{"formula": "Ca₂O₆TcY", "sg": "P2₁/c", "xc": "r²SCAN", "computed E_gap [eV]": 0.10}